According to r²SCAN molecular dynamics, the recoil ejection of Br from the surface of non-crystalline Al$_2$O$_3$ with OH, rearranged, then with 0.9 bromine per nm² replacing OH (1.11 nm² slab at 0 K, Br launched at 6.992 eV along the outward normal from 0.55 Å below the top atom, 1 bond to substrate Al, single run) (remark: the fragment may still share charge with the slab where its flight was stopped; a learned potential made the glass) has a largest force drawing Br back toward the surface of 1.98 eV/Å, an upward displacement of the Br atom at maximum force of 0.82 Å, an ejection angle from the surface normal as the Br clears the surface of 12 deg, an E$_{kin}$,∥(Br) on clearing the surface of 0.09 eV, an instantaneous kinetic energy of the substrate atoms as the Br breaks clear of 0.54 eV and a Δr$_{max}$ of the slab atoms as the ejected Br comes clear of 0.62 Å.